Simulation summary

crystal & system & method & remark & log10(R_W(110)/R_Si$_{3}$N$_{4}$) for uptake at 150 °C & log10(R_W(110)/R_Si$_{3}$N$_{4}$) for uptake at 250 °C & log10(R_W(110)/R_Si$_{3}$N$_{4}$) for uptake at 350 °C \\
\hline
bare W(110) versus amorphous Si$_{3}$N$_{4}$ with surface densities of 4.3 nm⁻² NH$_{2}$ and 4.3 nm⁻² NH & initial uptake of dichlorobis(cyclopentadienyl)hafnium after the inhibitor (dimethylamino)trimethylsilane (100 Pa; a full layer wherever it stays), at 10 Pa precursor & transition-state theory on r2SCAN+rVV10 (no better than guessing on published processes) & this method missed its lab check on sticking probabilities; first steps on ideal surfaces, not a film's selectivity; one patch of a glass that a learned potential made; the reference surface relaxed to a lower form; the slab has a lower form; this approach missed its lab check on selectivity; uptake on W(110) is rough & 0.8 & 0.1 & -0.1 \\